Computed values

Calculations on solid Ti(OCH2tBu)2(C6H6NO)2 (C6H6NO has SMILES [O-]Cc1ccccn1) (molecular crystal, space group Cc, 2 formula units per primitive cell) with r²SCAN+rVV10//rev-vdW-DF2 (remark: the same calculation in rev-vdW-DF2 missed its lab check on differences between like compounds) yield a ΔE_sub (static, no vibrations) of 187.6 kJ/mol and an enthalpy of sublimation at 298 K, estimated as the static sublimation energy minus 2RT of 182.6 kJ/mol. With HISS, we obtain for interstitial H near the interface of amorphous Al2O3 on SnO(001) (0.0 Å into the SnO from interface 1, bonded to 1 O at charge +1, bonded to 1 Sn at charge -1, Fermi level at the VBM of SnO, against H2 molecules) (remark: one site in one model; not checked against measurements) a formation energy, charge state -1 of 1.18 eV. Calculations on O on N's site next to interstitial H in wurtzite AlN (space group P63mc) (net spin 1 μB at charge +1 and 0 μB at charge 0) with r²SCAN + one-dimensional multiphonon theory with HSE06 coupling (remark: one charge is never the lowest (negative U); other routes probably dominate; such values missed their lab check badly, and real capture can be far faster) yield an electron capture cross section by direct multiphonon emission at 300 K for the defect in charge state +1 of 2.8e-21 cm². Calculations on the surface reaction N2O* → N2* + O* on the (0001) face of ruthenium at an initial methylcyclopentadienyl (MeCp) coverage of 1.9 nm⁻² (cell cross-section 1.59 nm^2) with r²SCAN+rVV10//rev-vdW-DF2 (remark: the same calculation in rev-vdW-DF2 missed its lab check on clean surfaces' barriers) yield a transition-state energy relative to the adsorbed reactant of 0.21 eV, an activation barrier for the back reaction starting from separately adsorbed products of 3.10 eV and an apparent activation barrier, referenced to the gas-phase reactant of -1.39 eV.